Simulation summary

1. HgSTeZn (space group Pmm2), -0.8% biaxial strain in the (001) plane: Stillinger-Weber (force field) lowest zone-center optical phonon frequency (negative if imaginary) 83.04 cm-1
2. Ga2InN3 (space group Cm), -2% biaxial strain in the (001) plane: DFT-PBEsol strain energy Es 9.932 meV atom⁻¹, mean in-plane stress σ∥ (positive = tensile) -6.009 GPa
3. InGaPAs (space group R3m): DFT (LDA) formation energy from the elements -0.28 eV/atom
4. Ge3NiPt (space group P3m1): PET-OMat-S (machine-learned potential) (remark: without LO-TO splitting) highest Γ-point phonon frequency 202 cm-1
5. YSc2In2N5 (space group R-3m): DFT (r2SCAN) electron effective mass 0.62 mₑ
6. Mg3ZnO4 (space group Cmmm): hybrid DFT (HSE06) calculated minimum direct energy gap 5.003 eV
7. OsMnO4 (space group Cmmm): RPBE (remark: doubtful: it relaxed to a cell whose proportions differ from the given one's by over 8%) volume 10.7 Å³ per atom
8. Ba3CoGaO6 (space group R-3c): DFT (r2SCAN) highest spin moment of any atom 0.000 Bohr magnetons
9. C7Si (space group P-43m): GFN1-xTB (tight binding) hole effective mass (harmonic mean over directions) 0.587 mₑ
10. Au2Mn (space group I4/mmm): SevenNet-l3i5 (machine-learned potential) formation energy from the elements -0.14 eV/atom
11. 15R-carborundum, +1.5% biaxial strain in the (0001) plane, other dimensions held: DFT-PBEsol calculated VBM–CBM gap 1.77 eV [experiment: unstrained SiC (15R, R3m): band gap = 3.0 eV (indirect)]
12. CuPt-ordered InGaAs2 (space group R3m): LDA (VWN) (remark: doubtful: it includes the strain energy of another functional's geometry) ΔE relative to P3m1 -13.50 meV atom⁻¹
13. MgAl2HfO6 (space group Imm2): DFT-PBE volume 9.8 Å³ per atom
14. wurtzite gallium(III) antimonide (space group P6_3mc), -1.5% uniaxial strain along [11-20], other dimensions held: SevenNet-0 (machine-learned potential) strain energy Es 1.388 meV atom⁻¹, uniaxial stress (tension positive) -0.998 GPa
15. GeSi5N8 (space group I-4), -2% biaxial strain in the (110) plane: DFT (r2SCAN) electron effective mass 0.63 mₑ
16. TaNbN2 (space group Pmm2): DFT-PBEsol largest Ta–ligand distance in the first coordination shell 2.212 Å